With PET-OMat-S (machine-learned potential), we obtain for RuInO4 [P21/c] (+3% biaxial strain in the (001) plane, other dimensions held) an E(ε) − E(0) of 22.81 meV per atom and a mean in-plane normal stress in the tension-positive convention of 9.261 GPa.

With TASK, we obtain for TaIrGe [P-43m] a density of states within about 0.4 eV of the Fermi energy of 0.336 states/eV per atom.